First-principles data

r2SCAN predicts that CdAg₂SiTe₄ (I4̄2m, No. 121) has a net magnetic moment of 0.0 μB per atom.
HSE06 predicts that Nd₃NS₃ (Pnma, No. 62) (remark: 4f moments left out) has a net magnetic moment of 0.0 μB per atom.
r²SCAN+rVV10 gives intermetallic Cs₃TlBi₂ (Ibam, No. 72) a net magnetic moment of 0.0 μB per atom.
r2SCAN predicts that intermetallic V₃MoRu₂ (P3̄m1, No. 164) has a net magnetic moment of 0.0 μB per atom.
r2SCAN gives the rubidium sodium yttrium chloride Rb₂NaYCl₆ (Fm3̄m, No. 225) a net magnetic moment of 0.0 μB per atom.
r²SCAN+rVV10 gives intermetallic Ru₂Pt (P6₃/mmc, No. 194) a net magnetic moment of 0.0 μB per atom.
r2SCAN predicts that monoclinic ZnSiO₃ pyroxene has a net magnetic moment of 0.0 μB per atom.
r²SCAN+rVV10 predicts that CdSHCl (P6₃mc, No. 186) has a net magnetic moment of 0.0 μB per atom.
r²SCAN+U gives NiO₂H (Cm, No. 8) a net magnetic moment of 0.2 μB per atom.
HSE06 predicts that the silver mercury aluminum sulfide AgHg₂AlS₄ (I4̄2m, No. 121) has a net magnetic moment of 0.0 μB per atom.
r²SCANh gives Hg₇Mg₈GeSi₁₆As₃₂ (I4̄, No. 82) a net magnetic moment of 0.0 μB per atom.
r2SCAN gives intermetallic CaYIn₆ (P4/mmm, No. 123) a net magnetic moment of 0.0 μB per atom.
r2SCAN gives Li5Nb6O18 (P1) (remark: the magnetic order is undecided) a net magnetic moment of 0.0 μB per atom.
r2SCAN gives orthorhombic IrSi a net magnetic moment of 0.0 μB per atom.
r2SCAN gives intermetallic Ba₂Ag₂Sn (Immm, No. 71) a net magnetic moment of 0.0 μB per atom.
r2SCAN predicts that intermetallic Ho₄Mg₃Ni₂ (P2/m, No. 10) (remark: 4f moments left out) has a net magnetic moment of 0.0 μB per atom.
r2SCAN predicts that the palladium gold telluride Pd₅AuTe (P4/mmm, No. 123) has a net magnetic moment of 0.0 μB per atom.
r2SCAN gives intermetallic Ba₂AgZn₃ (Cm, No. 8) a net magnetic moment of 0.0 μB per atom.
vdW-DF3-opt2 gives TlSeS₂ (P1, No. 1) a net magnetic moment of 0.0 μB per atom.
r²SCAN+rVV10 gives Sc2Co3Al (R-3m) (remark: the magnetic order is undecided) a net magnetic moment of 0.0 μB per atom.
r2SCAN predicts that V₁₆Se₁₅I (Cm, No. 8) has a net magnetic moment of 0.0 μB per atom.
r²SCAN+rVV10 predicts that NaInGeSe4 (I-4) has a net magnetic moment of 0.0 μB per atom.
r2SCAN gives the rubidium lithium magnesium oxide RbLiMgO₂ (C2/m, No. 12) a net magnetic moment of 0.0 μB per atom.
r2SCAN predicts that Sc₂Sr₂Ge₂O (I4/mmm, No. 139) has a net magnetic moment of 0.0 μB per atom.
r²SCAN+U+rVV10 gives α-TeO₂ (P4₁2₁2, No. 92) a net magnetic moment of 0.0 μB per atom.
r2SCAN predicts that Cu3PSe2S2 (Pmn21) has a net magnetic moment of 0.0 μB per atom.
r²SCAN+rVV10 predicts that the zinc beryllium telluride ZnBe₃Te₄ (P4̄3m, No. 215) has a net magnetic moment of 0.0 μB per atom.
r2SCAN gives the thorium niobium oxide ThNb₂O₇ (Cmcm, No. 63) a net magnetic moment of 0.0 μB per atom.
rev-vdW-DF2 predicts that ordered AlSe₀.₅S₀.₅ (P3m1, No. 156) has a net magnetic moment of 0.0 μB per atom.
r²SCAN+U gives SnFeLaSrO₆ (Pc, No. 7) a net magnetic moment of 0.0 μB per atom.
HSE06 gives X1-La₂SiO₅ a net magnetic moment of 0.0 μB per atom.
r²SCAN+U gives the calcium vanadium oxide CaVO₂ (R3̄m, No. 166) a net magnetic moment of 0.0 μB per atom.